Calculations on gaseous Ga(PH3) (name: (phosphine)gallium) with ωB97X-D3(BJ) yield a d(Ga–P) of 2.636 angstrom.
Calculations on Mo(NtBu)2(NMe2)2 adsorbed on Si0.5Ge0.5(100)-(2×1), with one H on each dimer atom (0.41 intact molecules per nm²) with r2SCAN+rVV10 (remark: one random arrangement of the alloy) yield a deformation energy of the surface of 0.01 eV, an E_def(adsorbate) of 0.03 eV, an adsorbate-surface interaction energy E_int at the adsorbed geometry of -0.75 eV and an Ec^nl contribution to E_ads of -0.58 eV.
Calculations on A15 Mo3Ge with r2SCAN + Boltzmann transport (remark: this method missed its lab check) yield an electron mean free path at 295 K, ρλ/ρph of 6.21 nm and a current-weighted electron mean free path at 295 K of 6.42 nm.
With r2SCAN-D4//ωB97X-D3(BJ), we obtain for the gas-phase dissociative ionization e⁻ + Ni(CO)3(py) → Ni(CO)2(py)⁺ + CO + 2 e⁻ (py: pyridine) (remark: not checked against measurements; the double hybrid and the other functionals disagree) a minimum energy thermochemically required for the reaction at 0 K of 8.33 eV.
With rev-vdW-DF2, we obtain for the Hf(NH)Cl*-to-Hf(HCl)N* step over the Hf/N-terminated HfN(100) facet (remark: this method missed its lab check; the program warned about an electronic state; probably too high; no saddle, and the path may rise further; a reactant or product has no intact minimum) a ΔE_max of the proposed path vs. adsorbed reactant of 3.25 eV.
Calculations on a titanium interstitial in wurtzite gallium mononitride (charge +2, spin 1, about C3v symmetry, nucleus: Ga with 4 N at 1.90 to 2.03 Å and 1 Ti at 2.65 Å, 2.65 Å from the atom with the most spin, mean of 3 alike) with hybrid DFT (HSE06) (remark: the isotropic part lacks core polarization) yield an isotropic hyperfine parameter a(⁶⁹Ga) of -20.3 MHz and an anisotropic part (A∥ − a_iso)/2 of the ⁶⁹Ga hyperfine interaction of -0.93 MHz.
Calculations on a free-standing (100) film of 6 cation layers cut from monoclinic (P21/c) HfO2 (in-plane lattice relaxed, with areas as cut, bare) with r2SCAN+rVV10 (remark: not checked against measurements; the k-mesh can miss a band edge) yield an electron affinity E_vac − EC (bulk EC, avg. of both faces) of 3.38 eV.
With scalar-relativistic MP2, we obtain for a free pair of neutral oxygen and gallium atoms (lowest state identified, atoms colliding head-on, vs. initial relative kinetic energy) (remark: not checked against measurements) a classical turning point at 1000 eV of 0.3938 angstrom.
Calculations on N2O(a) → N2(a) + O(a) on the Ir(111) facet with harmonic transition-state theory on rev-vdW-DF2 (remark: this method missed its lab check on barriers) yield a log10 of the rate constant of the forward reaction in s⁻¹ at 200 °C of 12.9, a log10 of the rate constant of the forward reaction in s⁻¹ at 300 °C of 12.9, a log10 of the rate constant of the forward reaction in s⁻¹ at 400 °C of 12.9, a log10 of the backward rate constant in site⁻¹ s⁻¹ at 300 °C and unit coverages of -7.7 and a common logarithm of the reaction probability per molecule striking the surface from the gas at 300 °C of 0.0.
With DFT (r2SCAN), we obtain for an O atom (bonded to 2 In, 1 Ga and 1 Zn; 3.99 Å from the defect) at an O vacancy holding one H (charge -1; as H on metal; the missing O was bonded to 2 In and 1 Zn; nearest metals In at 1.7 Å, In at 2.1 Å, Zn at 2.1 Å, In at 3.4 Å and In at 3.5 Å) in amorphous phase of In-Ga-Zn-O with 4:2:3 cation stoichiometry (remark: such values missed their lab check; a learned potential made the glass; metals trap two of the electrons, and in HSE06 such forms are almost never as stable as charge +1; the sign means little, as η is near 1) a ¹⁷O QCC (C_Q) of 1.72 MHz and a quadrupolar asymmetry of 0.96.
Calculations on a vdW stack of 4 MoS2 monolayers in AbA/CaC/AbA/BcB registry (bottom-up stacking notation, uppercase anions) with optB86b-vdW (remark: not checked against measurements) yield a mean on-site electrostatic potential of layer 2 with respect to that of layer 1 (layers labeled from the bottom) of 65.5 mV, a mean on-site electrostatic potential of layer 3 with respect to that of layer 2 (layers labeled from the bottom) of -58.4 mV and a mean on-site electrostatic potential of layer 4 with respect to that of layer 3 (layers labeled from the bottom) of -66.7 mV.
With rev-vdW-DF2, we obtain for a monolayer of HfSe2 atop a polar Ga2Se3 monolayer isostructural with α-In2Se3 ((1×1)/(1×1) heterostructure, polar layer lattice-matched by strain and polarized away from the HfSe2 on its six-coordinate side) (remark: not checked against measurements) an interlayer binding energy per unit area of 19.32 meV Å⁻² and an interlayer distance between facing atomic planes of 3.050 angstrom.
Calculations on the reaction P2(g) → P2* (adsorption of a growth species) on InP(110) (clean surface) (A_cell = 1.47 nm²) with r2SCAN+rVV10 (remark: its k-points omit Γ, so the gap may be too wide) yield a calculated gap of the thin slab with its surface states (before adsorption) of 1.96 eV and a calculated gap of the thin slab with its surface states (with the molecule adsorbed) of 1.54 eV.
With a collision-limit estimate on r2SCAN-D4//PBE0-D3(BJ), we obtain for the gas-phase reaction Hf(NMe2)3(OCH2CF3) → Hf(NMe2)3 + OCH2CF3 (remark: not checked against measurements) a log10(k∞,max/s⁻¹) at 200 °C of -35.2, a log10(k∞,max/s⁻¹) at 300 °C of -25.5 and a log10(k∞,max/s⁻¹) at 400 °C of -18.7.
With HSE06 ΔSCF on r2SCAN+rVV10 geometries, we obtain for a C atom (in C2H7HfO2S; bonded to 3 H and O; one of 2 alike) of the adsorbed product of the step O-Hf(OMe)3* + H2S → O-Hf(OMe)2(SH)* + MeOH (earlier: Hf(OMe)4 monomer binds at O-H and loses OMe as MeOH) on hydroxylated α-cristobalite SiO2(101) (single silanols, 4.9 OH/nm²) (surface coverage 0.61 nm⁻²) (remark: its lab check passed, but had no case like this; the product may have lower forms) a C 1s core ionization energy (relative to the vacuum level of the surface with no adsorbate, calibrated using one experimental peak) of 291.87 eV.
With transition-state theory on r2SCAN+rVV10, we obtain for the reaction Mo-[C5H13O2Si]* + MoO2Cl2 → Mo-MoOCl2(O[C5H13O2Si])* at a full inhibitor layer of trimethoxy(propyl)silane (bound by Si(nPr)(OMe)3 → SiC5H13O2* + CH2O* + ½ H2; 2.0 per nm²) on pristine Mo(110) (1.54 nm² supercell, gas pressure 10 Pa) (remark: not checked against measurements; from a constrained structure, not a true saddle; the adsorbed precursor is ionized, so this holds only at about one per cell; the top may be a constrained point on the way into the layer; with estimated vibrations) a log10 of the pre-exponential factor for the reaction from the adsorbed state in s⁻¹ at 400 °C of 12.2 and a log10 of the rate constant from the adsorbed state in s⁻¹ at 400 °C of 9.3.
With hybrid DFT (HSE06), we obtain for O on N's site in a stack of amorphous Al2O3 between TiN(001) electrodes (in the electrode's outer plane at interface 1, at a site bonded to 1 Al + 5 Ti, 8.6×10¹³ per cm²) (remark: one site in one model; includes a wider rearrangement of the stack; not checked against measurements) a ΔEf at the gate-electrode Fermi level, O2 and N2 molecules as references of -1.73 eV.
With PBEsol ΔSCF on r2SCAN+rVV10 geometries, we obtain for a C atom (in C6H12; bonded to 3 H and C; one of 2 alike) of reacted 3-hexyne (turned into C6H11 (with H from the slab, on H and Ru)) on Ru(0001), with a full layer of H in fcc hollows (coverage 0.99 per nm²) (remark: not checked against measurements; other products may be lower) a core-level C 1s binding-energy shift (relative to C bonded to 3 H and C in gaseous hexyne, after adding the adsorbate-free surface's work function) of -1.30 eV.
With LAK ΔSCF on r2SCAN geometries, we obtain for a Ga atom (neighbours O at 1.94, 1.94, 1.98, 1.98 and 2.00 Å; nearest metal Ga at 2.91 Å; 2.5 Å from the defect) at an O vacancy (charge +2; the missing O was bonded to 3 Ga; nearest metals Ga at 2.0 Å, Ga at 2.1 Å, Ga at 2.5 Å, In at 3.0 Å and Ga at 3.3 Å) in a-In-Ga-O (cation ratio In:Ga = 1:5) (remark: not checked against measurements; a learned potential made the glass; without the cell's charged background, about 0.2 eV higher per unit of positive charge) a Ga 2p core-level shift (CLS) from the mean Ga binding energy in the pristine film of 0.75 eV.
With r2SCAN+rVV10, we obtain for tetragonal (P42/nmc) HfO2 with Ta on 12.5% of the cation sites and N on 6.25% of the anion sites (stress-free, one quasi-random Hf28Ta4O60N4 cell) (remark: the tetragonal cell is distorted, and is tetragonal only on average) a volume per cation of 33.23 Å^3.
With RPBE on r2SCAN+rVV10 geometries, we obtain for a parallel-plate capacitor of wurtzite-type AlN(0001) with both Pt(001) plates grounded (tFE = 8 cation layers, Pt (FCC) strained to match the FE, single domain, abrupt metal/FE interfaces) (remark: the same calculation in r2SCAN+rVV10 missed its lab check; includes any change in the interface's bonding) a switching-induced shift of the electron injection barrier (P away from minus toward the electrode) of -0.15 eV.
With DFT-PBEsol, we obtain for Pt segregated at the Σ3 (111)[1-10] symmetric tilt grain boundary in fcc Cu (area per solute atom of 0.66 nm²) (remark: the same calculation in r2SCAN missed its lab check) an impurity segregation energy from substitutional solution in bulk copper, energetically most favourable site (negative if bound) of 0.02 eV.
With DFT (r2SCAN), we obtain for Mn-for-Si substitution at the (112)[1-10] symmetric tilt grain boundary in MoSi2 with the C11b structure (area per solute atom of 0.82 nm²) (remark: not checked against measurements; the solute relaxes over 1 Å off that site) a solute segregation energy to the energetically preferred site from a substitutional site in bulk MoSi2 (negative if bound) of -0.67 eV.
With PBE0-D3(BJ)//ωB97X-D3(BJ), we obtain for the gas-phase dissociative electron attachment e⁻ + LaHEt2 → LaHEt + C2H5⁻ (remark: not checked against measurements) a minimum energy thermochemically required for the reaction at 0 K of 2.98 eV.
With B3LYP-D4/C-PCM, we obtain for the second transition state in the aqueous cleavage of the Sn-O bond of Sn(OH)3-OSn(OH)2CH3 (a cluster model of a tin-oxo resist) by HF with H3O⁺ (3 further explicit waters, etchant at 1 mol/L, its parts already together, a path on which the metal first binds the new group; at this point: 2 H transfers) an interatomic distance r(Sn-O) for the bond to the departing group of 2.064 angstrom and a magnitude of the imaginary frequency ν‡ of 287 1/cm.
Calculations on NiHg4 (Im-3m, no. 229) (r2SCAN-optimized geometry) with DFT-PBEsol yield a specific Sharvin conductance, (001) plane of 0.281 ×10¹⁵ S/m², a specific Sharvin conductance, (110) plane of 0.299 ×10¹⁵ S/m² and a specific Sharvin conductance, (111) plane of 0.316 ×10¹⁵ S/m².
Calculations on gaseous RuCl2(NH2)⁻ (triplet, anion of: amidodichlororuthenium) with r2SCAN-D4//ωB97X-D3(BJ) yield a relative electronic energy of the quintet state (triplet = 0) of 0.14 eV.
With CCSD(T)//ωB97X-D3(BJ), we obtain for electron-impact ion-pair formation from gas-phase SiH2(CO) giving SiH(CO)⁺ and H⁻ (remark: not checked against measurements) a minimum energy thermochemically required for the reaction at 0 K of 10.28 eV.
Calculations on a free pair of neutral manganese and lead atoms (CM-frame energies, classical scattering off the repulsive wall of the lowest electronic state found) with scalar-relativistic LDA (remark: not checked against measurements) yield a momentum transfer cross-section σmt at a collision energy of 100 eV of 4.80 Å², a momentum transfer cross-section σmt at a collision energy of 300 eV of 3.00 Å², a momentum transfer cross-section σmt at a collision energy of 1000 eV of 1.65 Å² and a momentum transfer cross-section σmt at a collision energy of 3000 eV of 0.904 Å².
Calculations on complex of one W atom on an Al site and one Al vacancy in Al5W (P6322, no. 182) with RPBE + transition-state theory with r2SCAN vibrations (remark: the same calculation in r2SCAN missed its lab check on diffusion in compounds; a lower path may exist) yield a log10(D_defect,c / cm² s⁻¹) at 300 °C of -21.2.
With DFT (r2SCAN), we obtain for an O atom (bonded to 1 In, 1 Ga and 1 Zn; to 2 In, 1 Ga and 1 Zn without the defect; 2.31 Å from the defect) at an O vacancy (charge +2; the missing O was bonded to 2 In and 2 Ga; nearest metals Ga at 2.2 Å, In at 2.3 Å, In at 2.5 Å, Ga at 2.8 Å and Zn at 3.3 Å) in amorphous phase of In-Ga-Zn-O with 4:1:1 cation stoichiometry (remark: such values missed their lab check; a learned potential made the glass; includes a lasting rearrangement of the glass) a ¹⁷O QCC (C_Q) of 2.95 MHz and a quadrupolar asymmetry of 0.21.
With r2SCAN with HSE06 band edges, we obtain for a hydrogen atom occupying a phosphorus lattice site in zinc blende gallium monophosphide (F-43m, no. 216) (growth conditions chosen to minimise the dopant's formation energy, chemical potentials of -0.71 eV (H) and -1.05 eV (P) referenced to the elements) (remark: not checked against measurements) a defect formation energy ΔHD,q (q = +2, EF = EV) of 1.64 eV, a defect formation energy ΔHD,q (q = +1, EF = EV) of 2.46 eV, a defect formation energy ΔHD,q (q = 0, EF = EV) of 3.12 eV, a defect formation energy ΔHD,q (q = -1, EF = EV) of 4.63 eV, a defect formation energy ΔHD,q (q = -2, EF = EV) of 6.36 eV and a defect formation energy at mid-gap of 3.12 eV.